Computed values

At the DFT-r2SCAN level, Sn substituting for Mg (13-fold site) in Mg2Ga in P-62c (4.17% Sn) shows a density of states within about 0.4 eV of the Fermi energy of 0.323 states/eV per atom.

At the DFT-r2SCAN level, the point defect H_i^{×} in ordered In0.75Al0.25Sb in P-1, no. 2 (cell size N_atoms = 32) shows a maximum host-atom displacement Δr_max of 0.339 Å.

According to rMGGAC, Pb3SeTe2 in Immm, no. 71 has a calculated largest eigenvalue gap in the neighborhood of the Fermi level of 1.041 eV and a calculated occupied-unoccupied gap of 1.041 eV.

At the r2SCAN+rVV10 level, a sheet of SnGeS3 in P21/c (1 layer) shows an E_vac − E_CBM of 3.64 eV.

According to r2SCAN+D3(BJ), a two-dimensional structure of MnCoS2 in P-4m2, no. 115 (3 monolayers) has an energy of cleavage of 0.47 J m-2.

At the rVV10 level, the point defect Hf_Ti in Ti3Si in Pm-3n, no. 223 (1 of 24 replaced) (remark: doubtful: it includes the strain energy of another functional's geometry) shows a substitutional energy of 0.44 eV.

According to DFT-HSE06, a (001)-oriented film of Ni4Al (about 7 Å thick, with gallium in place of the outermost aluminum) (remark: doubtful: the cells may be in different spin or electronic states, so their differences needn't come from the stated change) has a density of states within about 0.2 eV of the Fermi energy of 0.225 states/eV per atom, a spin polarization near the Fermi level of 26.18 % and a max. atomic spin moment m_s of 1.011 μB.

According to DFT-r2SCAN, the point defect V_N^{×} (next to 2 Ta and 2 Zr) in ZrTa2N4 in Cmcm, no. 63 (cell size N_atoms = 42) has an average displacement of first-nearest-neighbor atoms away from the defect site of -0.055 Å and a maximum host-atom displacement Δr_max of 0.104 Å.

According to rev-vdW-DF2, As9SeS5 in Cm, no. 8 has a cell volume per atom of 20.8 Å3/atom.

According to DFT-r2SCAN, LaY4 in R-3m has a cell parameter a of 3.642 Å, a lattice parameter c of 44.29 Å, a volumetric mass density of 4.841 g cm⁻³, a mean NN distance of 3.597 Å and a min. internuclear distance of 3.586 Å.

According to SevenNet-l3i5 (machine-learned potential), Zr3O2 in R-3c, no. 167 has an elastic stiffness constant C44 of 62.27 GPa, a Poisson's ratio (Voigt–Reuss–Hill average) of 0.371, an aggregate compressional wave velocity V_P of 6.706 km s⁻¹, a v_t (polycrystal) of 3.034 km s⁻¹ and a Debye temperature Θ_D from the average sound velocity of 417.1 K.

At the r2SCAN+rVV10 level, the (010) face of HfZrCoSi2 in C2/m, no. 12 (3.8-Å-thick slab) shows a density of states within about 0.2 eV of the Fermi energy of 0.954 states/eV per atom.

According to WC, the (110) face of PdNiSb in F-43m, no. 216 (8.3-Å-thick slab) has a calculated band gap of 0.00 eV.

According to optB86b-vdW, Co3Ni5Ge8 in Pm, no. 6 has a density of states within about 0.4 eV of the Fermi energy of 0.412 states/eV per atom.

At the WC level, MgZn2Se2Te in Cm, no. 8 shows a cell volume per atom of 25.5 Å3/atom.

According to r2SCAN+D3(BJ)+SOC, CeCu2Si2 in I4/mmm, no. 139 has a density of states within about 0.2 eV of the Fermi energy of 1.325 states/eV per atom.

According to vdW-DF3-opt2, the (101) face of Ti5Ru4Al in P4/mmm, no. 123 (12.0-Å-thick slab) (remark: doubtful: it includes the strain energy of another functional's geometry) has a γ_surf of 2.87 J m-2.

According to PET-OMat-S (machine-learned potential), La2ScPd4Sb3 in P-4m2, no. 115 has an elastic stiffness constant C44 of 14.77 GPa and a Poisson's ratio (Voigt–Reuss–Hill average) of 0.381.

According to DFT (LDA), the point defect Cd_Pb^{×} in PbCdOCl2 in P2_1/c, no. 14 (40-atom simulation cell, with respect to the elemental phases) (remark: doubtful: it includes the strain energy of another functional's geometry) has a defect formation energy of 1.28 eV.

At the SevenNet-l3i5 (machine-learned potential) level, Bi substituting for Ge in Zn2GeO4 in R-3 (1 in 6) shows a substitutional energy of 3.52 eV.

At the TASK level, a two-dimensional structure of ordered PtS1.25Te0.75 in Pm, no. 6 (2 monolayers) shows a density of states within about 0.2 eV of the Fermi energy of 0.107 states/eV per atom.

According to vdW-DF3-opt2, Mg2ScCu in I4/mmm, no. 139 has a density of states within about 0.2 eV of the Fermi energy of 0.739 states/eV per atom.

According to DFT-HSE06, the (110) face of Y4ScS4 in I4/m, no. 87 (11.9-Å-thick slab) has a WF of 2.60 eV.

At the r2SCAN+rVV10 level, a sheet of MoSeTe in Imm2 (2 layers) shows a mean NN distance of 2.590 Å, a thickness d from the bottommost to the topmost atom of 10.60 Å and an average spacing between adjacent layers of 6.911 Å.

According to DFT-PBEsol, MgCd3Zn2Te6 in Cm, no. 8 has a cell volume per atom of 31.9 Å3/atom.

According to DFT-PBEsol, the (10-10) face of Hf6Sn2Ge in P-62m, no. 189 (6.5-Å-thick slab) has a density of states within about 0.2 eV of the Fermi energy of 1.321 states/eV per atom.

At the DFT-HSE06 level, a (10-10) film of Sr2Zn6Ga3 (about 13 Å thick (on the ordered crystal's own axes), with Al for the outermost Ga) shows a WF of 3.36 eV.

According to HSE12s+SOC, the (11-20) face of Ba2AuN in R-3m, no. 166 (18.0-Å-thick slab) (remark: doubtful: it includes the strain energy of another functional's geometry) has a γ_surf of 0.41 J m-2.

According to DFT-r2SCAN, the point defect Sr_K in orthorhombic KNbO3 (1 of 6 replaced) has a substitutional energy of -2.32 eV.

At the DFT-r2SCAN level, the point defect S_Se (6-fold site) in Y4Se3O2 in C2/m, no. 12 (1 of 9 replaced) shows a cell parameter a of 12.66 Å, a b-axis length of 3.871 Å, a lattice parameter c of 8.753 Å, an average bond length at the dopant site (6 nearest neighbors) of 2.767 Å and an atomic volume change ΔΩ/Ω_0 of -0.749 %.

At the BEEF-vdW level, the (10-10) face of Sc3RuCo2Sn3 in P-62m, no. 189 (19.2-Å-thick slab) shows a density of states within about 0.2 eV of the Fermi energy of 0.704 states/eV per atom, a spin polarization near the Fermi level of 0.70 % and a max. atomic spin moment m_s of 0.477 μB.

At the DFT-HSE06 level, the point defect C_i^{×} in ZrCuAl2 in P4/mmm, no. 123 (32-atom simulation cell, with respect to the elemental phases) (remark: doubtful: it includes the strain energy of another functional's geometry) shows a defect formation energy of 0.75 eV.